Computed values

With r²SCAN with half a core hole, we obtain for an O atom (neighbours Ga at 1.86 Å (which has 4 O), Zn at 1.96 Å (4 O), In at 2.31 Å (6 O), In at 2.35 Å (5 O)) in non-crystalline InGaZnO4 formed by cooling at 270 kelvin per picosecond (quenched structure 3, no defects, broadening of 1 eV, energy axis shifted so the ZnO peak matches experiment) (remark: not checked against measurements; a learned potential made the glass) an oxygen K-edge photoabsorption cross section at peak 1 of 4 of 1.19 Mb, an O K-edge XAS peak cross-section (peak 2 of 4) of 1.22 Mb, a σ_peak (O K-edge XAS, peak 3 of 4) of 0.63 Mb and an O K-edge XAS peak cross-section (peak 4 of 4) of 0.41 Mb.